Formula  Case  Functional  Remark  Mixing energy relative to isostructural Ga2SeS and Ga2TeS sheets [meV/atom]
ordered GaTe0.25Se0.25S0.5  ultrathin sheet  SevenNet-l3i5 (machine-learned potential)  doubtful: the cell and its end members may not have kept one structure  -2.632
Ga8Te3SeS4  sheet  vdW-DF  doubtful: it includes the strain energy of another functional's geometry  0.297
ordered GaTe0.125Se0.375S0.5  ultrathin sheet  SevenNet-l3i5 (machine-learned potential)  doubtful: the cell and its end members may not have kept one structure  -2.824